{"compound": "rock-salt TaC(001) barrier layer of 4 atomic planes between fcc Cu(111) leads", "system": "layers given from bottom to top, coincidence supercell of 9:5:9 surface cells, strain ≤ 1.3%, close-packed directions rotated by 16° then 16° from one crystal to the next, both leads in the same orientation", "method": "DFT-r2SCAN", "remark": "an idealized interface", "net sheet charge density of the lower Cu (Bader partitioning) [e/nm²]": -0.6, "electrons lost per unit area by the TaC (Bader analysis, negative if gained) [e/nm²]": 1.2, "Q_Bader/A of the upper Cu [e/nm²]": -0.6}
{"compound": "fcc Cu(111) / fluorite PtAl2(110) junction", "system": "bottom layer named first, 14:3 surface-cell coincidence, residual strain ≤ 2.4%, close-packed rows at 4° to those of the preceding crystal", "method": "DFT-r2SCAN", "remark": "an idealized interface", "net sheet charge density of the lower Cu (Bader partitioning) [e/nm²]": -2.9, "net charge per unit area of the upper PtAl2 from Bader analysis [e/nm²]": 2.9}